DFT results

With r2SCAN ΔSCF on r2SCAN+rVV10 geometries, we obtain for an F atom (bonded to Mo; one of 2 alike) of intact adsorbed MoF6 on clean Mo(110) surface (coverage 0.89 per nm²) (remark: not checked against measurements; at best metastable, as a reacted form is lower) a F 1s initial-state shift vs. Mo-bound F in MoF₆(g), adsorbate-free surface work function added of -2.27 eV.

With LAK on r2SCAN geometries, we obtain for a Zn atom (bonded to 5 O; 3.65 Å from the defect) at an O vacancy holding one H (charge +1; as H on metal; the missing O was bonded to 3 In and 1 Ga; nearest metals Ga at 2.1 Å, In at 2.2 Å, In at 2.3 Å, In at 2.6 Å and Zn at 3.6 Å) in amorphous In-Ga-Zn oxide (In:Ga:Zn = 3:2:1) (remark: such values missed their lab check; a learned potential made the glass) a nuclear quadrupole coupling constant C_Q of ⁶⁷Zn of 25.1 MHz.

With CCSD(T)//ωB97X-D3(BJ), we obtain for the gas-phase dissociative electron attachment e⁻ + NsBu2 → CH3CHNCH(CH3)CH2CH3 + C2H5⁻ (parent molecule: di-sec-butylaminyl radical) (remark: not checked against measurements) a reaction threshold energy from thermochemistry at 0 K of 0.97 eV.

Calculations on a surface Si atom (bonded to 3 N, and to F of the adsorbate; 1.4 Å below the adsorbate-free surface's top heavy atom) beside reacted XeF2 (split into Xe (with no bond to the surface), F (with no bond to the surface) and F (on Si)) on β-Si₃N₄ (0001) facet functionalized with NH₂ at 6.0/nm² and NH at 6.0/nm² (coverage 0.67 per nm²) with r2SCAN on r2SCAN+rVV10 geometries (remark: other products may be lower) yield a Bader atomic charge q(Si) in the electronic ground state of 3.13 e and a final-state Bader charge of Si, including the core-hole charge of 3.14 e.

With ωB97M-V/C-PCM//B3LYP-D4, we obtain for the aqueous cleavage of the Si-Si bond of SiH3-SiH3 (a cluster model of silicon) by water (helped by F⁻) (3 further explicit waters, etchant at 1 mol/L, direct path with no adduct) (remark: this method missed its lab check; the change with temperature is unreliable; rough, as its top isn't a saddle) a common logarithm of the transition-state theory (TST) rate per bond per second in 1 molar etchant at 80 °C of -2.8.

With transition-state theory on ωB97M-V//r2SCAN+rVV10, we obtain for (cyclopentadienyl)tris(dimethylamido)hafnium adsorbed on a full inhibitor layer of 1,3-dimethylimidazol-2-ylidene (bound by IMe + H* → C5H9N2*; 0.8 per nm²) on amorphous HfO₂ with 6.7 OH per 100 Å² of surface (1.19 nm² cell) (remark: not checked against measurements; it binds more strongly between the inhibitors; one patch of a glass that a learned potential made; with estimated vibrations) an Arrhenius E_des for intact molecular desorption at 250 °C of 1.38 eV, a log10 k_des (k_des in s⁻¹) for desorption of the intact molecule at 150 °C of 7.7, a log10 k_des (k_des in s⁻¹) for desorption of the intact molecule at 250 °C of 10.8 and a log10 k_des (k_des in s⁻¹) for desorption of the intact molecule at 350 °C of 13.0.

Calculations on an O atom (bonded to 1 In, 1 Ga and 1 Zn at 1.81 to 2.17 Å) in amorphous In-Ga-Zn-O (In:Ga:Zn = 5:1:3) (defect-free, quenched sample 1) with r²SCAN (remark: such values missed their lab check; a learned potential made the glass) yield an oxygen-17 quadrupolar coupling C_Q of 4.11 MHz and an electric-field-gradient (EFG) asymmetry η of 0.25.

Calculations on Ru at the coincidence interface of Cu(111) with O-terminated α-quartz SiO2(0001) (substituting on the most open Cu site, one solute atom per 0.66 nm², matched at 4:1 surface cells, rotated by 0°, SiO2 strained by 2.8% and 2.8%) with r²SCAN (remark: not checked against measurements; an idealized interface, with no sites tried inside the SiO2) yield an impurity segregation energy with respect to the substitutional position in bulk Cu (negative = attractive) of 0.73 eV.